DFT results

1. monoclinic Si₃C₂Ge in Cm, P = 3 GPa: GFN1-xTB (tight binding) calculated band-gap energy 0.00 eV
2. CuAu-ordered Ga₂PAs in P4̄m2, (100) plane strained biaxially by -1%: HSE06@PBE calculated band-gap energy 1.66 eV [experiment: unstrained GaP0.5As0.5 (alloy, F-43m): band gap 2.05 eV]
3. Pt3CoSi4 in P21/m: LDA calculated band-gap energy 0.00 eV
4. monoclinic Ga₃P₂As in Cm, ordered variant in Cm: PBE calculated band-gap energy 0.95 eV
5. GaAl3P3As in Cm, +1% biaxial strain in the (001) plane: HSE06@PBE calculated band-gap energy 2.06 eV
6. wurtzite aluminium nitride: HSE06 calculated band-gap energy 5.55 eV [experiment: band gap 6.2 eV (2H, 300 K)]
7. antifluorite Na2S in Fm-3m, -1.6% biaxial strain in the (001) plane: HSE06@PBE calculated band-gap energy 3.45 eV
8. Hf3Ta5Si8 in Pm: WC calculated band-gap energy 0.00 eV
9. Ge2SeTe in Cm: PBEsol calculated band-gap energy 0.42 eV
10. rhombohedral HgZnS₂ in R3m, (0001) plane strained biaxially by +2%: PBE calculated band-gap energy 0.34 eV
11. monoclinic MnSbSe₂I in C2/m, ferromagnetic: r2SCAN0 calculated band-gap energy 2.42 eV
12. monoclinic indium pyrosilicate (In₂Si₂O₇) in C2/m, (001) plane strained biaxially by +1%: HSE06@PBE calculated band-gap energy 4.61 eV